Computed values

silver(I) metaphosphate [#227] was studied in DFT (PBE) (remark: doubtful: the gap is so narrow that the bands may be inverted), where its harmonic mean of the directional hole effective masses equals 1.589 m_0.
InAl2As2Sb [#44] ([001] axis strained uniaxially by -3%) was studied in DFT (r2SCAN), where its harmonic mean of the directional hole effective masses equals 0.186 m_0, its elastic strain energy equals 4.391 meV/atom and its uniaxial tensile stress (negative in compression) equals -1.688 GPa.
Within DFT (PBEsol), MgZn5O6 (magnesium zinc oxide) [#146] ((0001) biaxial strain, ε = -1%) is found to have a harmonic mean of the directional hole effective masses of 0.575 m_0, an elastic strain energy of 1.694 meV/atom and an average in-plane stress (tensile positive) of -2.134 GPa.
Within WC, YLuO3 (yttrium lutetium oxide) [#155] (remark: doubtful) is found to have a harmonic mean of the directional hole effective masses of 1.654 m_0.
O [P3221] was studied in rev-vdW-DF2, where its harmonic mean of the directional hole effective masses equals 3.406 m_0.
Within LAK, Au2GeO2 [#15] is found to have a harmonic mean of the directional hole effective masses of 0.455 m_0.
Ag3LiS2 [Ibam] was studied in DFT (PBEsol), where its harmonic mean of the directional hole effective masses equals 0.475 m_0.
Cs2SnBrClI4 [I4mm] was studied in DFT (PBEsol) (remark: doubtful: the gap is so narrow that the bands may be inverted), where its harmonic mean of the directional hole effective masses equals 0.710 m_0.